First-principles data

Calculations on Mg6RhPt5 (Cmmm) (-4.5% uniaxial strain along [010]) with BEEF-vdW yield a cell volume per atom of 15.9 Å3/atom.
Calculations on CaPtPdGe2 (I-4m2) with HSE06 yield a K_0 of 98 GPa.
Calculations on Sn9Si2C (P3m1) with MACE-MPA-0 (machine-learned potential) (remark: without LO-TO splitting) yield a maximum zone-center phonon frequency (no LO-TO splitting) of 435 1/cm.
With r2SCAN-L, we obtain for Ta3Rh3Cu4 (P3m1) (remark: doubtful: it includes the strain energy of another functional's geometry) a ΔE_f of 0.14 eV atom⁻¹.
With LAK, we obtain for Si5GeC4 (Imm2) (-1% uniaxial strain along [100]) a mean density of states in a window of roughly ±0.2 eV centred on E_F of 0.074 states/eV per atom.
With RPA@r2SCAN, we obtain for VCrB2 (Amm2) a ΔE_f of -0.67 eV atom⁻¹.
With PET-OMat-S (machine-learned potential), we obtain for tetragonal InTe (I4/mcm) (-2.4% biaxial strain in the (100) plane, other dimensions held) an E_strain of 6.437 meV atom⁻¹ and a ⟨σ_∥⟩ (tension positive) of -1.354 GPa.
Calculations on ordered Cd0.6Hg0.4S (Imm2) with HSE06 yield a calculated lowest direct bandgap of 1.292 eV.
With revTPSS, we obtain for Mn5Si3 (P6_3/mcm) (+1% biaxial strain in the (0001) plane, other dimensions held) (remark: doubtful: the average over energy may be far from the value at the Fermi level itself, and can even change the other way) a mean density of states in a window of roughly ±0.4 eV centred on E_F of 1.084 states/eV per atom.
With PBEsol, we obtain for LaYAl2O6 (Imm2) (at 9 GPa) (remark: doubtful) a harmonic average of the effective mass of holes over crystal directions of 1.018 m_e.
With HSE06, we obtain for CuInTe2 (I-42d) a calculated E_gap of 0.96 eV. Measurements on it find a band gap of 1.01 eV (chalcopyrite).
With r2SCAN+D3(BJ)-ATM, we obtain for MgPd6Ga (P4/mmm) a mean density of states in a window of roughly ±0.2 eV centred on E_F of 0.929 states/eV per atom.